First-principles data

Q: What does r²SCAN give for CsCl-type cesium auride (remark: without LO-TO splitting)?
A: The highest zone-center phonon is 58 cm⁻¹.